DFT results

## langbeinite K$_2$Ni$_2$(SO$_4$)$_3$
r2SCAN+U results
lattice vibrational free energy at 50 K: 86 meV per atom
lattice vibrational free energy at 100 K: 84 meV per atom
lattice vibrational free energy at 200 K: 73 meV per atom
lattice vibrational free energy at 298 K: 55 meV per atom
lattice vibrational free energy at 600 K: -32 meV per atom
lattice vibrational free energy at 1000 K: -199 meV per atom

## tetragonal CaMgSe$_2$ (space group P4/mmm)
DFT-r2SCAN results
lattice vibrational free energy at 50 K: 27 meV per atom
lattice vibrational free energy at 100 K: 23 meV per atom
lattice vibrational free energy at 200 K: 1 meV per atom
lattice vibrational free energy at 298 K: -31 meV per atom
lattice vibrational free energy at 600 K: -174 meV per atom
lattice vibrational free energy at 1000 K: -424 meV per atom

## monoclinic K$_3$Ho(PO$_4$)$_2$ (space group P2$_1$/m)
DFT-r2SCAN results
lattice vibrational free energy at 50 K: 76 meV per atom
lattice vibrational free energy at 100 K: 74 meV per atom
lattice vibrational free energy at 200 K: 63 meV per atom
lattice vibrational free energy at 298 K: 44 meV per atom
lattice vibrational free energy at 600 K: -47 meV per atom
lattice vibrational free energy at 1000 K: -220 meV per atom

## orthorhombic Cs$_2$MnSe$_2$ (space group Ibam)
r2SCAN+rVV10 results
lattice vibrational free energy at 50 K: 17 meV per atom
lattice vibrational free energy at 100 K: 8 meV per atom
lattice vibrational free energy at 200 K: -24 meV per atom
lattice vibrational free energy at 298 K: -68 meV per atom
lattice vibrational free energy at 600 K: -248 meV per atom
lattice vibrational free energy at 1000 K: -545 meV per atom

## monoclinic C$_{10}$H$_8$O$_6$Zn (space group C2/c)
r2SCAN+rVV10 results
lattice vibrational free energy at 50 K: 190 meV per atom
lattice vibrational free energy at 100 K: 188 meV per atom
lattice vibrational free energy at 200 K: 182 meV per atom
lattice vibrational free energy at 298 K: 173 meV per atom
lattice vibrational free energy at 600 K: 122 meV per atom
lattice vibrational free energy at 1000 K: 16 meV per atom

## AgMgP2O7 (space group C2)
DFT-r2SCAN results
lattice vibrational free energy at 50 K: 89 meV per atom
lattice vibrational free energy at 100 K: 88 meV per atom
lattice vibrational free energy at 200 K: 80 meV per atom
lattice vibrational free energy at 298 K: 65 meV per atom
lattice vibrational free energy at 600 K: -11 meV per atom
lattice vibrational free energy at 1000 K: -163 meV per atom

## orthorhombic BaPbSi$_2$O$_6$ (space group Cmcm)
DFT-r2SCAN results
lattice vibrational free energy at 50 K: 77 meV per atom
lattice vibrational free energy at 100 K: 74 meV per atom
lattice vibrational free energy at 200 K: 62 meV per atom
lattice vibrational free energy at 298 K: 43 meV per atom
lattice vibrational free energy at 600 K: -51 meV per atom
lattice vibrational free energy at 1000 K: -227 meV per atom

## Zn2Mn3O8 (space group C2/m)
r2SCAN+U results
lattice vibrational free energy at 50 K: 75 meV per atom
lattice vibrational free energy at 100 K: 74 meV per atom
lattice vibrational free energy at 200 K: 68 meV per atom
lattice vibrational free energy at 298 K: 55 meV per atom
lattice vibrational free energy at 600 K: -19 meV per atom
lattice vibrational free energy at 1000 K: -171 meV per atom

## NiZnSb (space group F-43m)
DFT-r2SCAN results
lattice vibrational free energy at 50 K: 27 meV per atom
lattice vibrational free energy at 100 K: 23 meV per atom
lattice vibrational free energy at 200 K: 2 meV per atom
lattice vibrational free energy at 298 K: -30 meV per atom
lattice vibrational free energy at 600 K: -172 meV per atom
lattice vibrational free energy at 1000 K: -419 meV per atom

## Mg2Ga2S5 (space group P-3m1)
r2SCAN+rVV10 results
lattice vibrational free energy at 50 K: 43 meV per atom
lattice vibrational free energy at 100 K: 41 meV per atom
lattice vibrational free energy at 200 K: 28 meV per atom
lattice vibrational free energy at 298 K: 5 meV per atom
lattice vibrational free energy at 600 K: -105 meV per atom
lattice vibrational free energy at 1000 K: -310 meV per atom

## Zr$_3$AlC$_2$ MAX phase (space group P6$_3$/mmc)
DFT-r2SCAN results
lattice vibrational free energy at 50 K: 58 meV per atom
lattice vibrational free energy at 100 K: 57 meV per atom
lattice vibrational free energy at 200 K: 46 meV per atom
lattice vibrational free energy at 298 K: 28 meV per atom
lattice vibrational free energy at 600 K: -67 meV per atom
lattice vibrational free energy at 1000 K: -248 meV per atom

## orthorhombic Sr$_4$MgSi$_2$N$_6$ (space group Fddd)
DFT-r2SCAN results
lattice vibrational free energy at 50 K: 68 meV per atom
lattice vibrational free energy at 100 K: 66 meV per atom
lattice vibrational free energy at 200 K: 56 meV per atom
lattice vibrational free energy at 298 K: 38 meV per atom
lattice vibrational free energy at 600 K: -52 meV per atom
lattice vibrational free energy at 1000 K: -227 meV per atom